DFT results

According to mBEEF, a (11-20) slab of potassium chromium disulfide (KCrS2) [P-3m1] (7.2 Å thick film) has a net moment of 0.75 μB per atom.